DFT results

F-terminated m-ZrO2(-111) (18.0 F nm⁻²), reaction Zr* + 4 F* + 2 Sn(acac)2(g) → Zr vacancy + ZrF2(acac)2(g) + 2 SnF(acac)(g) at a top Zr atom (originally bonded to 6 F; already out on the surface, 6.4 Å from its lattice site), reconstructed surface, 1.33 nm² cell
functional: RPBE//r2SCAN+rVV10
remark: r2SCAN+rVV10 missed its lab check on which materials etch; the last uptake includes an O atom's return to its site; the surface has many rebuilt forms, and lower ones may exist; the surface is metastable, as it has a lower form
ΔE_rxn per atom removed (overall reaction): 0.07 eV